formula, system, method, remark, ¹⁷O quadrupolar coupling constant C_Q [MHz]
low-density a-InGaZnO4 model with ρ = 5.24 g·cm⁻³, "O atom (bonded to 1 In, 1 Ga and 1 Zn; 2.92 Å from the defect) at an O vacancy holding two H (charge 0; as two H on metals; the missing O was bonded to 1 In, 1 Ga and 1 Zn; nearest metals Ga at 1.7 Å, Zn at 1.8 Å, In at 2.7 Å, Zn at 2.8 Å and In at 3.5 Å)", HSE06 on r2SCAN geometries, such values missed their lab check; a learned potential made the glass, 4.88